Calculated properties

With PBEsol, we obtain for a bromine-for-oxygen substitution in Fe₂OSe (Cmmm, No. 65) (1 of 8 replaced) a substitution energy of 3.6 eV.

With PET-OMat-S (machine-learned potential), we obtain for a molybdenum-for-titanium substitution (site 1 of 3) in ZrTiN₂ (Pm, No. 6) (1 of 6 replaced) a substitution energy of 2.7 eV.

With LDA, we obtain for an aluminum-for-silicon substitution (site 4 of 5) in SnSi₅Ge₆ (Pm, No. 6) (1 of 10 replaced) (remark: doubtful: it includes the strain energy of another functional's geometry) a substitution energy of 0.2 eV.

With PBE, we obtain for a phosphorus-for-selenium substitution in NiAsSe (P2₁3, No. 198) (1 of 8 replaced) a substitution energy of 0.2 eV.

Calculations on Ga substituting for V in WVS4 (P-6m2) (1 in 4) with PBE (remark: doubtful: it includes the strain energy of another functional's geometry) yield a substitution energy of 3.7 eV.

Calculations on a germanium-for-aluminum substitution (next to 1 As and 3 P) in Ga₃Al₂P₃As₂ (Cm, No. 8) (1 of 6 replaced) with r2SCAN yield a substitution energy of 2.4 eV.

With PBE, we obtain for a tungsten-for-niobium substitution in K₂SbNbO₆ (P4/mmm, No. 123) (1 of 4 replaced) (remark: doubtful: it includes the strain energy of another functional's geometry) a substitution energy of 1.5 eV.

With r2SCAN, we obtain for a cadmium-for-aluminum substitution (site 1 of 2) in hexagonal Laves phase ZrAl₂ (1 of 24 replaced) a substitution energy of 0.9 eV.

With PBEsol, we obtain for Ti substituting for W in W2MoN3 (P-6m2) (1 in 8) a substitution energy of -4.1 eV.

Calculations on O substituting for P (next to 1 Ga and 3 In) in InGaPAs (R3m) (1 in 8) with SevenNet-l3i5 (machine-learned potential) yield a substitution energy of -1.2 eV.

With LDA, we obtain for a sulfur-for-selenium substitution (site 2 of 4) in Hf₃ZrSe₈ (P2/m, No. 10) (1 of 16 replaced) (remark: doubtful: it includes the strain energy of another functional's geometry) a substitution energy of -0.6 eV.

With rSCAN, we obtain for an indium-for-zinc substitution (site 6 of 6) in Zn₃S₂Se (P3m1, No. 156) (1 of 18 replaced) (remark: doubtful: it includes the strain energy of another functional's geometry) a substitution energy of 2.0 eV.

Calculations on a phosphorus-for-arsenic substitution in Mg₂AgCuAs₂ (P4̄m2, No. 115) (1 of 8 replaced) with AM05 (remark: doubtful: it includes the strain energy of another functional's geometry) yield a substitution energy of 0.0 eV.

Calculations on a bromine-for-chlorine substitution in LaCl₃ (P3̄, No. 147) (1 of 18 replaced) with PBEsol (remark: doubtful: it includes the strain energy of another functional's geometry) yield a substitution energy of 0.4 eV.

With PBEsol, we obtain for Ba substituting for Y in rock-salt YP (Fm-3m) (1 in 16) a substitution energy of 2.9 eV.

Calculations on an antimony-for-titanium substitution in HfTiSe₄ (P3̄m1, No. 164) (1 of 4 replaced) with PBE+D3(BJ) yield a substitution energy of 3.0 eV.

Calculations on a bismuth-for-arsenic substitution in SrCuNiAs₂ (I4̄m2, No. 119) (1 of 10 replaced) with r2SCAN (remark: doubtful: it includes the strain energy of another functional's geometry) yield a substitution energy of 1.0 eV.

With PBE, we obtain for Au substituting for Ru in RuAl2 (I4/mmm) (1 in 9) a substitution energy of 1.8 eV.

With r2SCAN, we obtain for an arsenic-for-carbon substitution in Ti₃C₂F (P4̄m2, No. 115) (1 of 8 replaced) a substitution energy of 0.7 eV.

Calculations on a zirconium-for-indium substitution (site 2 of 3) in GaIn₃O₆ (R3, No. 146) (1 of 12 replaced) with LDA (remark: doubtful: it includes the strain energy of another functional's geometry) yield a substitution energy of -4.3 eV.

Calculations on a tantalum-for-niobium substitution in NbSiC₂ (P6₃mc, No. 186) (1 of 8 replaced) with PW91 (remark: doubtful: it includes the strain energy of another functional's geometry) yield a substitution energy of -0.2 eV.

Calculations on an iodine-for-sulfur substitution (site 1 of 3) in Zr₂S₃Se (P3m1, No. 156) (1 of 12 replaced) with PBE+D3(BJ) yield a substitution energy of 0.6 eV.

With vdW-DF-cx, we obtain for an indium-for-zinc substitution (site 1 of 3) in CdZn₅O₆ (Pmm2, No. 25) (1 of 10 replaced) (remark: doubtful: it includes the strain energy of another functional's geometry) a substitution energy of 0.6 eV.

With PBE, we obtain for a selenium-for-fluorine substitution in KAuF₄ (I4/mcm, No. 140) (1 of 16 replaced) a substitution energy of 3.4 eV.

With PBEsol, we obtain for a niobium-for-iridium substitution in pyrite IrO₂ (1 of 8 replaced) a substitution energy of -5.7 eV.

Calculations on a silicon-for-germanium substitution in VGe₃ (Pm3̄n, No. 223) (1 of 24 replaced) with PBE yield a substitution energy of 0.0 eV.

With PBEsol, we obtain for a tantalum-for-zirconium substitution in cubic CoZrF₆ (1 of 4 replaced) a substitution energy of 2.4 eV.

With LDA, we obtain for a bismuth-for-tellurium substitution in 2H-WTe₂ (1 of 16 replaced) (remark: doubtful: it includes the strain energy of another functional's geometry) a substitution energy of 1.5 eV.

Calculations on a sulfur-for-germanium substitution (next to 2 Ge and 2 Si) in SiGe (I4̄m2, No. 119) (biaxial ε_∥ = -0.8% on (001), doping level 1/15) with PBEsol yield a substitution energy of 1.1 eV.

With r2SCAN, we obtain for Bi substituting for Ge (site 2 of 4) in SnSi3Ge4 (P3m1) (1 in 16) (remark: doubtful: it includes the strain energy of another functional's geometry) a substitution energy of 1.4 eV.

Calculations on a scandium-for-vanadium substitution in MoVS₄ (P6̄m2, No. 187) (1 of 4 replaced) with PBE+D3(BJ) yield a substitution energy of -0.1 eV.

Calculations on a germanium-for-silicon substitution (next to 4 Al, 1 Si and 5 W) in W₂AlSi₃ (P4mm, No. 99) (1 of 12 replaced) with optB88-vdW (remark: doubtful: it includes the strain energy of another functional's geometry) yield a substitution energy of 0.6 eV.